Computed values

Compound	Symmetry	Method	d_min(Mg–first shell) [angstrom]	Maximum first-shell bond length around magnesium [angstrom]
CsRbMg3SiAs4	P2, monoclinic	r²SCAN	2.611	3.061